Computed values

crystal; symmetry; functional; result
monoclinic IrSn3Ge; C2/m; r2SCAN; resistivity times mean free path along worst axis 38.8 ×10⁻¹⁶ Ω m²
tetragonal LiCePO; P4/nmm; r2SCAN; "electrons per atom (filled shells, O 2p) 4.6; band centre from the valence band top (filled shells, O 2p) -4.48 eV"
tetragonal Zr4NiIr; I422; r2SCAN; bulk modulus 133 GPa
orthorhombic CrCmO3; Pnma; r2SCAN+U; "mean Bader basin volume (Cr) 7.4 Å³; mean Bader basin volume (Cm) 16.1 Å³; mean Bader basin volume (O) 11.3 Å³"